## Ag1 Cd1 La1 P2 (P3m1, no. 156), Ni dopant on an Ag site, 1 of 9 replaced
WC results
remark: doubtful: it includes the strain energy of another functional's geometry
substitutional energy: 0.31 eV

## ordered MgSe₀.₅Te₀.₅ (110) (I4̄2d, no. 122), film thickness 13.1 Å
r2SCAN+D4 results
calculated direct gap E_g,dir: 3.190 eV

## CaFe2Si2 (I4/mmm)
HSEsol results
N(E) within ~0.4 eV of E_F: 0.434 states/eV per atom
near-E_F spin polarization: -8.74 %
maximum local spin moment: 2.750 Bohr magnetons

## Ca6 Ir1 Sr2 (Fm3̄m, no. 225), Cu dopant on an Ir site, 1 of 4 replaced
optB88-vdW results
N(E) within ~0.4 eV of E_F: 0.944 states/eV per atom

## Nb14 W1 Zn1 (P4/mmm, no. 123), neutral vacant Nb site (site 3 of 5), relative to the pure elements, supercell of 32 atoms
DFT (PBEsol) results
formation energy: 2.36 eV

## Au8 In15 Mg1 (F4̄3m, no. 216)
WC results
remark: doubtful
N(E) within ~0.4 eV of E_F: 0.321 states/eV per atom

## Mo4 Pd7 Pt1 (C2, no. 5)
rMS-RPBEl results
remark: doubtful: it includes the strain energy of another functional's geometry
formation energy from the elements: -0.18 eV/atom

## As2 La2 Rh1 (112̄0) (P6₃/mmc, no. 194), film thickness 8.5 Å
HSE12 results
N(E) within ~0.2 eV of E_F: 0.436 states/eV per atom

## Ag3CuCo2Sn2 (R-3m), Zn substituting for Cu, 1 in 4
PBEsol+DMFT results
largest paramagnetic-state d-shell local moment at long times: 0.382 Bohr magnetons
max. d-shell μ_inst: 1.386 Bohr magnetons

## HfZr2S3Se3, neutral S vacancy (next to 1 Hf and 2 Zr) in a sheet, 27-atom cell
HSE06 hybrid DFT results
electron affinity: 4.68 eV

## purple plague (AuAl2) (Fm-3m), Sn substituting for Au, 7.69% Sn
HSE06 hybrid DFT results
N(E) within ~0.4 eV of E_F: 0.229 states/eV per atom

## Au1 Gd1 Sn1 (101̄0) (P6₃mc, no. 186), film thickness 4.0 Å
r2SCAN meta-GGA results
N(E) within ~0.2 eV of E_F: 0.729 states/eV per atom
near-E_F spin polarization: -9.87 %
maximum local spin moment: 7.276 Bohr magnetons

## S1 Te2 Zn3 (P6₃mc, no. 186), neutral H interstitial defect, relative to the pure elements, supercell of 36 atoms
HSE06 hybrid DFT results
formation energy: 1.60 eV

## In3 Mg3 Rh1 (P6₃/mmc, no. 194)
r2SCAN meta-GGA results
length of lattice vector a: 8.705 angstrom
lattice parameter c: 4.429 angstrom

## Bi1 K1 S1 Te1 (112̄0) (R3m, no. 160), film thickness 6.4 Å
DFT-LDA results
E_vac − E_VBM: 4.34 eV

## HfPd3 (Pm-3m), Ti substituting for Hf, 1 in 8
MACE-MPA-0 (machine-learned potential) results
substitutional energy: 0.97 eV

## TaB2 (I41/amd), (110) surface, 11.2 Å film
r2SCAN meta-GGA results
N(E) within ~0.2 eV of E_F: 0.246 states/eV per atom

## Sc3 Si5 (P1, no. 1), neutral vacant Sc site (10-fold site), silicon-rich, 32 atoms/cell
MACE-MPA-0 (machine-learned potential) results
formation energy: 1.56 eV

## nickelous sulfate (Cmcm, no. 63), neutral native Ni interstitial, relative to the pure elements, supercell of 36 atoms
N12 results
remark: not the ground state; doubtful: it includes the strain energy of another functional's geometry
formation energy: 1.52 eV

## Ag2 S1 Te2 (010) (C2/m, no. 12), film thickness 4.2 Å
HSE06 hybrid DFT results
calculated direct gap E_g,dir: 0.344 eV

## calcium metagermanate wollastonite (P1̄, no. 2), Ag dopant on a Ca site (site 3 of 3), 1 of 6 replaced
r2SCAN+D3(BJ)-ATM results
total magnetic moment per cell: 1 Bohr magnetons
maximum local spin moment: 0.476 Bohr magnetons

## Sn4 Sr1 (C2/c, no. 15), Pb dopant on a Sn site (11-fold site), 1 of 24 replaced
LAK results
remark: doubtful: it includes the strain energy of another functional's geometry
substitutional energy: -0.16 eV

## Cu3 Ni1 Te4 (P4̄3m, no. 215)
HSE06 hybrid DFT results
calculated band gap: 0.00 eV

## Ba3 Ge4 Zn2 (C2/m, no. 12)
r2SCAN+rVV10 results
volume: 27.0 Å3/atom

## N5 Sc6 (C2/m, no. 12)
SevenNet-l3i5 (machine-learned potential) results
G_Hill: 101.2 GPa
VRH Young's modulus: 251.2 GPa
polycrystalline Poisson's ratio ν (Hill average): 0.241
v_L (polycrystal): 8.612 km s⁻¹
v_t (polycrystal): 5.029 km s⁻¹
Debye temperature from elastic constants: 709.5 K

## I6 Li2 Te1, neutral vacant Li site in a sheet, relative to the pure elements, supercell of 63 atoms
DFT (PBEsol) results
formation energy: 3.51 eV

## Cd1 Zr1 (101) (P4/nmm, no. 129), film thickness 8.7 Å
HISS results
calculated band gap: 0.00 eV

## In1 Pd2 Sn1 Sr1 (100) (P4/nmm, no. 129), film thickness 4.7 Å
HSE06 hybrid DFT results
calculated band gap: 0.00 eV

## Au1 Ti1 Zr2 (P4/mmm, no. 123), neutral vacant Zr site, relative to the pure elements, supercell of 32 atoms
HSE06 hybrid DFT results
remark: doubtful: it includes the strain energy of another functional's geometry
formation energy: 2.23 eV

## Mo2 V1 (001) (I4/mmm, no. 139), film thickness 4.6 Å
rev-vdW-DF2 results
calculated band gap: 0.00 eV

## Au1 Cu2 Ga1 S4 (I4̄2m, no. 121), neutral S antisite on the Au site, relative to the pure elements, supercell of 32 atoms
r2SCAN meta-GGA results
formation energy: 1.35 eV

## Al2 Ba1 Pt1 (001) (Cmcm, no. 63), film thickness 14.6 Å
r2SCAN+SOC results
E_surf: 1.01 J/m²